Calculated properties

## InP (dopant: Zn, dopant density: 1×10¹⁵/cm³, applied strain: +0.6%)
VASP (r2SCAN) results
binding energy: 38.0 meV
rms radius: 2.64 nm

## GaP with 1×10¹⁷ cm⁻³ Cd at +0.32% strain
VASP (PBEsol) results
binding energy: 61.6 meV
rms radius: 1.98 nm
freeze-out temperature: 196 K

## GaP with 1×10¹³ cm⁻³ Mg at +0.45% strain
VASP (r2SCAN) results
binding energy: 46.0 meV
rms radius: 2.45 nm

## GaAs (dopant: Ge, doping level: 2×10¹³/cm³, strain: +0.6%)
VASP (PBEsol) results
binding energy: 20.5 meV
rms radius: 4.52 nm
freeze-out temperature: 31.4 K

## gallium-doped silicon (1×10¹⁷ cm⁻³) strained by +0.6%
VASP (PBEsol) results
binding energy: 39.0 meV
rms radius: 2.70 nm

## Ge-doped InP (1×10¹⁴ cm⁻³) under −0.3% strain
VASP (PBEsol) results
binding energy: 77.5 meV
rms radius: 1.66 nm
freeze-out temperature: 97.5 K

## Si with 7×10¹³ cm⁻³ B at +0.42% strain
VASP (PBEsol) results
binding energy: 34.8 meV
rms radius: 3.02 nm
freeze-out temperature: 50.2 K

## Cd-doped InP (9×10¹⁴ cm⁻³) under +0.53% strain
effective-mass theory with HSE06 parameters and dopant level results
binding energy: 40.3 meV
rms radius: 2.52 nm

## GaP (dopant: Be, doping level: 1×10¹³/cm³, strain: +0.6%)
effective-mass theory with HSE06 parameters and dopant level results
binding energy: 44.5 meV

## GaAs with 2.3×10¹³ cm⁻³ Mg at +0.6% strain
VASP (PBEsol) results
binding energy: 16.3 meV
rms radius: 5.62 nm
freeze-out temperature: 26.6 K

## silicon containing 4×10¹³ aluminum atoms/cm³ and strained by +0.6%
effective-mass theory with HSE06 parameters and dopant level results
binding energy: 39.9 meV

## InP (dopant: Hg, dopant density: 1.2×10¹⁵/cm³, applied strain: +0.52%)
VASP (PBEsol) results
binding energy: 49.8 meV
rms radius: 2.19 nm

## GaP doped with zinc to 5×10¹⁶ cm⁻³ and strained by +0.52%
VASP (r2SCAN) results
binding energy: 53.6 meV
rms radius: 2.14 nm
freeze-out temperature: 162 K